Computed values

| formula | symmetry | case | method | result |
|---|---|---|---|---|
| Al | Ia3̄, #206 | - | PBEsol | average DOS within approximately ±0.2 eV of the Fermi level 0.650 states/eV per atom |
| Al₃FeSc₄ | P4/mmm, #123 | (001) plane strained biaxially by +2.4% | LDA | average DOS within approximately ±0.2 eV of the Fermi level 0.462 states/eV per atom |
| CGaTa₂ MAX phase | P6₃/mmc, #194 | (0001) plane strained biaxially by +2% | r2SCAN | average DOS within approximately ±0.2 eV of the Fermi level 0.398 states/eV per atom; energy difference ΔE with respect to the unstrained lattice 9.293 meV/atom; avg. in-plane stress (+ = tension) 4.976 GPa |
| CsCl-type CoSi | Pm3̄m, #221 | - | WC | average DOS within approximately ±0.2 eV of the Fermi level 0.897 states/eV per atom; average vF 2.472 10⁵ m/s; DOS spin polarization near EF -56.71 %; maximum spin magnetic moment on a single atom 0.497 Bohr magnetons |